According to PBEsol + transition-state theory with r²SCAN vibrations, CaSi (calcium monosilicide) (Cmcm) (Ca-rich by 0.2 at.%) (remark: the same calculation in r2SCAN missed its lab check on diffusion in compounds; a lower path may exist) has a local Arrhenius slope −k_B ∂ln D/∂(1/T) at 300 °C for net-transport, non-tracer D of Ca along c of 1.68 eV, a log₁₀ of the c-axis Ca diffusivity for net mass transport (not the tracer diffusivity) in cm²/s at 100 °C of -26.6, a log₁₀ of the c-axis Ca diffusivity for net mass transport (not the tracer diffusivity) in cm²/s at 300 °C of -18.6 and a log₁₀ of the c-axis Ca diffusivity for net mass transport (not the tracer diffusivity) in cm²/s at 400 °C of -16.4.